| Compound | Space group | System | Functional | Remark | Result |
|---|---|---|---|---|---|
| Zr | P63/mmc | Na migration by the vacancy mechanism, on Zr's site, paired with a vacancy of Zr | r²SCAN | not checked against measurements | barrier to migration parallel to the (001) plane 0.77 eV; upper bound on the migration barrier for three-dimensional diffusion 0.86 eV; highest saddle-point energy for solute jumps, relative to the most stable solute–vacancy pair 0.35 eV; impurity–vacancy binding energy (positive if attractive) 0.21 eV |
| diamond-cubic Ge | - | carbon–vacancy pair (C<sub>Ge</sub>–V<sub>Ge</sub>), at the measured lattice, charge -2, spin 1, about Cs symmetry, nucleus: Ge with 3 Ge at 2.49 to 2.52 Å, 4.19 Å from the atom with the most spin, mean of 2 alike | r2SCAN on HSE06 geometries | - | Voronoi atomic spin population ρ 0.166 electrons |
| gaseous YCl2(NMe2) | - | name: dichloro(dimethylamido)yttrium | binary-encounter-Bethe (BEB) theory on Hartree-Fock orbitals with an ωB97M-V threshold | not checked against measurements | total electron-impact ionization cross section at 70 eV 18.0 Å²; total electron-impact ionization cross section at 100 eV 17.4 Å²; total electron-impact ionization cross section at 200 eV 13.7 Å²; total electron-impact ionization cross section at 500 eV 7.96 Å²; total electron-impact ionization cross section at 1000 eV 4.80 Å² |
| Si(100)-(2×1), with one F on each dimer atom | - | etch step (*Ge)(*Si)SiF2 + F(g) → (*Ge)SiF3 + *Si• (F• breaking the Si-Si back bond; once the site has reacted with 1 F2; Ge in place of one of the site's Si neighbours), 1.18 nm² cell | r2SCAN+rVV10 | the path was followed in a higher electronic state | zero-point energy correction to the reaction energy, from separated reactants to product 0.06 eV |
| amorphous phase of InGaZnO<sub>4</sub> (3 K/ps quench) | - | O atom (bonded to 1 In, 1 Ga and 1 Zn; 3.51 Å from the defect) at interstitial H (charge -1; as a hydroxyl; nearest metals Zn at 2.5 Å, In at 2.5 Å, Zn at 2.5 Å, In at 2.6 Å and Zn at 2.6 Å) | r²SCAN | not checked against measurements; a learned potential made the glass; it may ionize in a larger cell; metals trap two of the electrons, and in HSE06 such forms are almost never as stable as charge +1; includes a lasting rearrangement of the glass; without the cell's charged background, about 0.2 eV higher per unit of positive charge; with the core hole its sign may differ | O 1s binding energy shift in the initial-state approximation, relative to the O mean in the pristine film -0.52 eV; initial-state chemical shift of the O 1s XPS binding energy from the same atom's defect-free value -0.44 eV |
| carbon interstitial near the heterointerface of an amorphous HfO<sub>2</sub> film on amorphous In<sub>3</sub>GaZn<sub>2</sub>O<sub>8</sub> | - | 0.9 Å into the amorphous In3GaZn2O8 from interface 2, bonded to 3 O at charge +4, bonded to 1 In + 2 O at charge +2, Fermi level at the VBM of amorphous In3GaZn2O8, against graphite | HISS | one site in one model; not converged with the cell's size; not checked against measurements | defect formation energy E<sub>f</sub> for q = +2 -3.26 eV |
| HF-induced Sn–N bond rupture in the oxidized tin nitride surface model SnF<sub>3</sub>-NHSn(OH)<sub>3</sub> under aqueous conditions | - | explicit solvation by 3 further H2O, 1 mol dm⁻³ etchant, mechanism in which the metal first coordinates the new ligand | ωB97M-V/SMD//B3LYP-D4 | this method missed its lab check; includes the metal's uptake of water; the metal may hold too few waters; forms with a further bridge, which can be much lower, were left out | electronic energy ΔE of the prereaction complex referenced to the free reactants -241.2 kJ mol⁻¹; TS1 electronic energy relative to infinitely separated reactants (Sn-F bond forming, 2 H transfers) -172.8 kJ mol⁻¹; ΔE<sub>el</sub> of the intermediate vs. separated reactants (scissile bond intact, new non-aqua ligand on the metal) -280.0 kJ mol⁻¹; E<sub>el</sub>(product complex) − E<sub>el</sub>(separated reactants) -285.9 kJ mol⁻¹ |
| low-cristobalite SiO<sub>2</sub>(101) carrying 4.9 single (Q³) SiOH groups per 100 Å² | - | reaction Mg-O-H* + AlMe3 → Mg-O-AlMe2* + CH4 (next cycle's ligand exchange; following O-H* + MgCp2 → O-Mg(C5H5)* + CpH and then O-Mg(C5H5)* + H2O → O-Mg(OH)* + CpH; the grafted Mg is bonded to two O and one OH of the surface), 1.63 nm² supercell | r2SCAN+rVV10 | the reference surface relaxed to a lower form; the starting fragment isn't quite the equation's; the surface rearranged as it relaxed; charges from the smooth valence density | QTAIM charge on the reacting O atom at the transition state -1.50 e; QTAIM charge on the reacting H atom at the transition state 0.43 e; QTAIM charge on the reacting Al atom at the transition state 2.34 e; QTAIM charge on the reacting C atom at the transition state -0.47 e |
| gas-phase RhCl3 + GeH4 ligand-exchange product complex before dissociation into RhHCl2 and GeH3Cl | - | singlet | ωB97X-D3(BJ) | - | Rh–Cl separation for the bond that undergoes scission in the reaction 2.50 angstrom; Mayer bond order of the Rh–Cl bond broken in the reaction 0.42; Ge–H separation for the bond that undergoes scission in the reaction 2.70 angstrom; Mayer bond order of the Ge–H bond broken in the reaction 0.00; Rh-H internuclear distance for the bond formed in going from reactants to products 1.49 angstrom; bond order (Mayer) of the Rh–H bond formed on going from reactants to products 0.93 |
| wurtzite AlN | P63mc | B on Al's site next to C on N's site, charge 0, spin 1/2, about C1 symmetry, nucleus: Al with 3 N at 1.87 to 1.91 Å and 1 C at 2.02 Å, 2.02 Å from the atom with the most spin | r2SCAN on HSE06 geometries | - | ²⁷Al quadrupolar coupling constant 4.01 MHz; Voronoi atomic spin population ρ 0.025 electrons |
| pristine tungsten (110) substrate | - | C atom (bonded to 3 H and S) of intact adsorbed MeSO3H, surface coverage 0.88 nm⁻² | PBEsol ΔSCF on r2SCAN+rVV10 geometries | its lab check passed, but had no case like this; at best metastable, as a reacted form is lower | binding energy of the C 1s photoemission line (zero at the Fermi level, calibrated using one measured line) 285.76 eV |
| the gas-phase reaction Mo(cyclo[CH2CHCHCHCHCHCH])(CO)2 + Si(NH2)(OSiH3)3 → MoH(NHSi(OSiH3)3)(cyclo[CH2CHCHCHCHCHCH])(CO)2 | - | second reactant: a molecular model of an amino group on oxide; surface modeled: silicon oxynitride | transition-state theory with Eckart tunneling on r2SCAN-D4//ωB97X-D3(BJ) | not checked against measurements | log10 k at 100 °C (high-pressure limit, k in cm³ molecule⁻¹ s⁻¹) -16.7; log10 k at 200 °C (high-pressure limit, k in cm³ molecule⁻¹ s⁻¹) -16.9; log10 k at 300 °C (high-pressure limit, k in cm³ molecule⁻¹ s⁻¹) -17.0; log10 k at 400 °C (high-pressure limit, k in cm³ molecule⁻¹ s⁻¹) -17.0 |
| 4H-SiC | - | silicon-site erbium, 4H, k-site Si, charge +1, 2 unpaired electrons, no electron–phonon scattering from free carriers, 1E20 cm^-3, 300 K, relaxation-time approx. | PBEsol (partly with r2SCAN force constants) + T-matrix and Boltzmann transport | the same calculation in r2SCAN missed its lab check on dopants that give free carriers; the defect's scattering is probably a little low; leaves out scattering by the defect's spin or reorientation; rough, as its electronic state depends on the k-points; sensitive to a small gap between the defect's levels | frequency up to which the spectral thermal conductivity integrates to 50% of κ<sub>lat</sub> 5.5 THz; phonon mean free path at 50% cumulative thermal conductivity 110 nm |
| cleavage of CH<sub>3</sub>CHCH* into CH<sub>2</sub>CHCH* and H* on Al/Cu-terminated η2-CuAl(001) (setting with b shortest and a longest) | - | - | rev-vdW-DF2 | not checked against measurements | reaction energy with each species adsorbed separately -0.04 eV |
| HfSiO4 | I41/amd | Ta migration by the interstitial mechanism, path: the lowest for long-range travel along one line, charge +2 | HSE | a rival form or path lies close; the supercell may bias an open shell's anisotropy; not checked against measurements | lowest principal component of the activation elastic dipole tensor, transition state minus the orientation average of the ground state (positive if the crystal expands) -8.7 eV; middle eigenvalue of ΔP = P<sub>saddle</sub> − ⟨P<sub>ground</sub> state⟩, with ⟨ ⟩ the average over orientations (positive for lattice expansion) 3.2 eV; maximum eigenvalue of the elastic dipole difference P<sub>saddle</sub> − ⟨P<sub>gs</sub>⟩, with ⟨ ⟩ the average over orientations (positive = expansive) 8.6 eV |
| Rh at the bcc Mo Σ13 (510)[001] symmetric tilt boundary | - | 0.76 nm² per solute atom | r²SCAN | this method missed its lab check | min E<sub>seg</sub> vs. substitutional solute in bulk Mo (E<sub>seg</sub> < 0: segregation favored) -1.03 eV |
| amorphous In-Ga-O with In:Ga = 3:1 | - | In atom (with a share of the trapped electrons; neighbours O at 2.24, 2.25, 2.30 and 2.33 Å; nearest metal In at 3.01 Å; 1.65 Å from the defect) at an O vacancy (charge 0; the missing O was bonded to 3 In and 1 Ga; nearest metals In at 1.7 Å, In at 2.0 Å, Ga at 2.4 Å, In at 2.7 Å and In at 3.6 Å) | HSE06 on r2SCAN geometries | such values missed their lab check, which had only other elements; a learned potential made the glass | ¹¹⁵In NMR quadrupolar coupling parameter C_Q -226 MHz; electric field gradient asymmetry parameter 0.29 |
| amorphous Ga-Zn-O with Ga:Zn = 1:1 | - | O atom (bonded to 2 Ga and 1 Zn; 3.93 Å from the defect) at an O vacancy (charge 0; the missing O was bonded to 1 Ga and 3 Zn; nearest metals Zn at 1.6 Å, Zn at 1.6 Å, Zn at 1.9 Å, Ga at 2.2 Å and Ga at 3.2 Å) | r²SCAN | such values missed their lab check; a learned potential made the glass; the sign means little, as η is near 1 | ¹⁷O C_Q -4.31 MHz; electric field gradient asymmetry parameter 0.97 |
| free-standing (001) slab of polar orthorhombic (Pca21) HfO<sub>2</sub> with 2 cation layers | - | polarization along c, H<sub>2</sub>O adsorbed on both sides, 2 per side per 26 Å² surface cell | r2SCAN on r2SCAN+rVV10 geometries | not checked against measurements; includes the effect of the field from its faces' net charge; it may have no barrier to the lower form; only metastable | slab energy in excess of the bulk crystal and free H<sub>2</sub>O at 0 K, divided by the total area of both surfaces -0.083 J/m²; energy measured from the monoclinic (P21/c) bulk and a reservoir of free H<sub>2</sub>O at 0 K -6.4 meV per cation |
| OCHC(C)CHO_ads on iridium (100) | - | - | rev-vdW-DF2 | - | adsorbate net charge from Bader charge analysis -0.82 e; ΔΦ (after minus before adsorption) at one adsorbate per 1.19 nm² -0.92 eV; maximum harmonic vibrational wavenumber of the adsorbate 3017 cm^-1 |
| hydroxylated wurtzite ZnO(0001) surface with 5.6 OH per nm² in bridge sites | - | surface Zn atom (bonded to 3 O, and to F of the adsorbate; 1.5 Å below the adsorbate-free surface's top heavy atom) beside intact adsorbed BF3, surface coverage 0.92 nm⁻² | r2SCAN ΔSCF on r2SCAN+rVV10 geometries | its lab check passed, but had no case like this; the slab has an unscreened polarization field; the slab's own field lowers the top's lines by roughly 0.2 eV against the substrate's; its calibration, in a metal, may not carry over; a bond of the surface opens | Zn 2p3/2 core ionization energy (relative to the vacuum level of the surface with no adsorbate, calibrated using one experimental peak) 1024.45 eV |
| outward diffusion of S at the Ru(0001) surface | - | 1.7 S atoms/nm², from its most stable site 2.15 to 4.3 Å deep to that on the surface | r2SCAN+rVV10 on rescaled rev-vdW-DF2 geometries | not checked against measurements; metastable, as a structure with a displaced host atom lies lower; the saddle leads to a state with a displaced host atom; not the effective barrier, as the route passes a lower minimum that would trap the atom | saddle-point energy relative to the initial site, ZPE not included 0.11 eV |
| unpassivated GaAs(110) surface | - | reaction Ti(NMe2)4 → Ti(NMe2)3* + NMe2* (dissociative adsorption), 1.35 nm² surface cell | HSE06-D3(BJ)//r2SCAN+rVV10 | not checked against measurements | energy of adsorption before reaction, with negative values for bound states -1.76 eV; reaction energy relative to the separated reactants -1.66 eV |
| unbroken Si-O bond near the interface between amorphous SiO<sub>2</sub> and β-Ga<sub>2</sub>O<sub>3</sub>(-201) | - | 1.7 Å into the amorphous SiO2 from interface 1, total charge 0, reaction: Si-O + H2O → Si-OH + H-O | HSE06 + transition-state theory with a kT/h prefactor | one path at one site in one model; the bonds that change differ from those named; not checked against measurements | decadic logarithm of the ZPVE-corrected rate constant of the reverse reaction in s⁻¹ at 125 °C -2.0; decadic logarithm of the ZPVE-corrected rate constant of the reverse reaction in s⁻¹ at 400 °C 4.3 |